DFT results

r²SCAN+rVV10 gives a full inhibitor layer of acetic acid (bound by AcOH + OH* → C2H3O2* + H2O) on amorphous MoO3 with 4.1 OH per nm² (a model of molybdenum's native oxide) (1.46 nm² cell, 4.1 molecules per nm²) (remark: one patch of a glass that a learned potential made; the full layer is unfavourable at 200 °C and 100 Pa) a ⟨d(C–Mo)⟩ for bonds to the surface of 2.57 Å, a ⟨d(O–Mo)⟩ for bonds to the surface of 2.15 Å, a mean Bader charge of the largest adsorbed fragment of a molecule of -0.56 e and a dipole moment change per cell with respect to the uninhibited surface (positive end outward = positive) of 1.37 e Å. r²SCAN+rVV10 predicts that an inhibitor layer of thiophene (bound by thiophene → C4H4S*) on Mo (110), bare (1.54 nm² cell, 0.7 molecules per nm²) has a ⟨d(C–Mo)⟩ for bonds to the surface of 2.32 Å, a ⟨d(S–Mo)⟩ for bonds to the surface of 2.50 Å, a mean Bader charge of the largest adsorbed fragment of a molecule of -1.62 e and a dipole moment change per cell with respect to the uninhibited surface (positive end outward = positive) of 0.34 e Å.